With r2SCAN, we obtain for Cu10ZnFe4Sn5S20 in I-42m a formation energy from the elements of -0.49 eV per atom.
With r2SCAN+rVV10, we obtain for C₁₂H₁₀CuIN₄ in P-1 a hull distance of 216 meV/atom, an energy of cohesion of 5.02 eV per atom, a density ρ of 2.13 g/cm³ and a formation energy with SOC of 0.001 eV per atom.
With r2SCAN, we obtain for the Zr-Au-Bi compound Zr₅AuBi₃ in P6₃/mcm a CIELAB lightness L* of 75, a colour parameter a* of 1, a b* value of 4 and a CIELAB chroma C* of 4.
Calculations on the barium strontium tin oxide BaSrSnO₄ in Cmcm with r2SCAN + spin-orbit coupling yield a valence-band spin splitting Δv of 0.00 meV, a spin-splitting coefficient αVB of 0.00 eV Å, a SOC-induced conduction-band spin splitting of 0.00 meV and a spin-splitting parameter α of the conduction band of 0.00 eV Å.
Calculations on yttrium oxyselenide in I4/mmm with r2SCAN yield an average Bader charge of Y of 2.15 e, an average Bader charge of O of -1.42 e and an average Bader charge of Se of -1.46 e.
Calculations on the Sr-Ni-Ga compound Sr₃NiGa₁₀ in Pmmm with r2SCAN yield a Re(ε) at 633 nm of 1.8 and an imaginary part of the dielectric constant at a wavelength of 633 nm of 20.
Calculations on Rb4CuCo2O7 in P-1 with r2SCAN+U yield a formation energy from the elements of -1.28 eV per atom.
Calculations on the V-Fe-Rh compound V₂FeRh₃ in Cmmm with r2SCAN yield a bulk modulus B of 219 GPa.
With r2SCAN+rVV10, we obtain for the copper indium selenide CuIn₅Se₈ in F-43m a shear modulus G of 21.0 GPa, an elastic modulus (E) of 56.9 GPa, a ν of 0.36, a density ρ of 5.99 g/cm³, an inverse volume compressibility of 65.4 GPa and a universal anisotropy factor AU of 2.3.
With r2SCAN, we obtain for Ag2AlS3 in Imm2 a calculated bandgap of 0.00 eV.
With r2SCAN, we obtain for Cu₂AlSeS₂ in Cc a cell volume per atom of 19.1 Å^3/atom.
With r2SCAN shifted to the HSE06 gap, we obtain for GaAm₂SbO₇ in Imma a calculated onset energy in excess of the band gap Eg of 0.04 eV, an E_onset (direct absorption, α = 10/μm) of 2.56 eV, a 589 nm absorption coefficient due to k-conserving transitions of 0.00 per μm and a theoretical maximum power conversion efficiency of a 0.5 μm thick solar cell from direct absorption of 17.0 %.